Calculations on HfZrS2Se2 [C2/m] with r²SCAN+D3(BJ) yield an a-axis lattice constant of 13.66 Å, a lattice constant b of 3.696 Å, a c lattice constant of 6.414 Å, a density ρ of 5.661 g/cc, a mean NN distance of 2.588 Å and a β (conventional cell) of 117.0 degrees.
Calculations on Fe₅Al₃ [Im3̄m] (-1% biaxial strain in the (001) plane) with DFT-r2SCAN (remark: doubtful) yield an average volume per atom of 13 Å^3/atom.
Calculations on SrVF₆ [R3̄m] (on the lattice of BaVF6) with DFT-PBEsol yield a magnetic moment per atom of 0.1 Bohr magnetons per atom.
Calculations on MoNi₇ [P6̄m2] with EAM (force field) yield a Hill-averaged shear modulus GH of 43.77 GPa, an E_VRH of 119.8 GPa, a C11 of 232.2 GPa, a C12 of 179.3 GPa, a C13 of 69.82 GPa and a C33 of 269.0 GPa.
With DFT (LDA), we obtain for Hf₂NbFe₄Ge₄ [Immm] (spins ferromagnetic) a magnetic moment per atom of 0.4 Bohr magnetons per atom.
Calculations on ZrSn2S4Se2 [Cm] with LAK yield an electron effective mass of 0.79 mₑ.
Calculations on Sr₂SiPtO₆ [I4/m] with DFT-PBEsol yield a formation energy of -2.2 eV per atom.
Calculations on V2SiGe [Pmc21] with DFT-r2SCAN (remark: doubtful) yield a formation energy of -0.3 eV per atom.